Calculated properties

Task: estimate the DD-PBE0 result for one Cl atom replacing one O atom in a-InGaZnO4 at a reduced density of 5.24 g/cm³ (at an O site with original Ga–O bonds of 1.86 and 1.90 Å and Zn–O bonds of 2.03 and 2.27 Å) (remark: a learned potential made the glass; not checked against measurements; one site in one model; it settled at another place or with other bonds; includes a lasting rearrangement of the glass).
Answer: Fermi level, counted upwards from the conduction band minimum, at which the ion takes two electrons and parts into a neutral O vacancy and a distant ion (charge +1) 0.05 eV